Simulation summary

monoclinic hafnium oxide, hydrogen interstitial defect adjacent to a hydrogen interstitial defect (H(i)–H(i)), overall spin moment 0 μB when the defect charge is +2, 1 μB when it is +1 | HISS (remark: one charge is never the lowest (negative U); the pair isn't bound at some charges; the host also self-traps holes; such values missed their lab check) | vertical emission energy for radiative hole capture at charge state +1 4.97 eV
α-quartz silica (#154), fluorine dopant on an oxygen site (F(O)), total spin moment of 1 μB in the 0 charge state and 0 μB in the -1 charge state, with a metastable structure in the 0 charge state | HSE (remark: one charge is never the lowest (negative U); it has rearranged away from the named sites; such energies were too low in their lab check) | vertical PL energy, conduction band electron captured by the defect at q = 0 0.13 eV | vertical defect-to-conduction-band transition energy, initial charge -1 5.92 eV | vertical emission energy for radiative hole capture at charge state -1 1.90 eV | Franck-Condon photoionization energy for hole release from charge 0 7.69 eV